DFT results

When TlAuS2 (Cmcm) is calculated with HSE06 hybrid DFT, the calculated minimum direct energy gap is 1.46 eV and the calculated E<sub>gap</sub> with SO coupling is 0.87 eV.
We ran HSE06 hybrid DFT on YMn2GaZr2N6 (Cm) and found that its calculated minimum direct energy gap is 3.22 eV, its density ρ is 5.74 g/cm^3 and its ΔE vs. competing phases is 71 meV/atom.
When Ag<sub>3</sub>F<sub>8</sub> (P2<sub>1</sub>/c, #14) is calculated with HSE06 hybrid DFT, the calculated minimum direct energy gap is 1.61 eV.
When Ti<sub>3</sub>O<sub>2</sub> (C2/m, #12) is calculated with r2SCAN+U, the calculated minimum direct energy gap is 0.14 eV.
We ran r2SCAN+U on FeV(BO<sub>3</sub>)<sub>2</sub> (R-3, #148) and found that its calculated minimum direct energy gap is 1.43 eV.
We ran HSE06 hybrid DFT on FrNdCdPo<sub>3</sub> (Cmcm, #63) (remark: 4f levels left out) and found that its calculated minimum direct energy gap is 1.52 eV.
We ran r2SCAN meta-GGA on LaCoHf2N4 (P2/c) and found that its calculated minimum direct energy gap is 1.07 eV.
We ran r2SCAN meta-GGA on Ba<sub>3</sub>B<sub>16</sub>O<sub>8</sub> (C2, #5) and found that its calculated minimum direct energy gap is 0.51 eV.
We ran r2SCAN+rVV10 on Ga3S7 (Pc) and found that its calculated minimum direct energy gap is 2.45 eV.
We ran r2SCAN meta-GGA on ZrNbWN<sub>5</sub> (P2<sub>1</sub>, #4) and found that its calculated minimum direct energy gap is 1.57 eV.
We ran HSE06 hybrid DFT on CrPoAt (P2<sub>1</sub>/m, #11) and found that its calculated minimum direct energy gap is 1.16 eV.
We ran r2SCAN meta-GGA on Cu<sub>2</sub>Ti<sub>2</sub>O<sub>5</sub> (P-1, #2) and found that its calculated minimum direct energy gap is 1.80 eV.
When NiW<sub>2</sub>O<sub>7</sub> (C2/c, #15) is calculated with r2SCAN+U+rVV10, the calculated minimum direct energy gap is 2.73 eV.
When Na<sub>3</sub>CoO(CO<sub>3</sub>)<sub>2</sub> (P-1, #2) is calculated with HSE06 hybrid DFT, the calculated minimum direct energy gap is 3.47 eV and the density ρ is 2.70 g/cm^3.
In the lab, Ga0.75Al0.25As (alloy, F-43m) shows a band gap of 1.81 eV (film, 300 K, direct, reflectivity). When famatinite-type Ga<sub>0.75</sub>Al<sub>0.25</sub>As is calculated with HSE06 hybrid DFT, the calculated minimum direct energy gap is 1.70 eV.
When As7TeO20 (C2) is calculated with HSE06 hybrid DFT, the calculated minimum direct energy gap is 1.62 eV and the calculated E<sub>gap</sub> with SO coupling is 1.27 eV.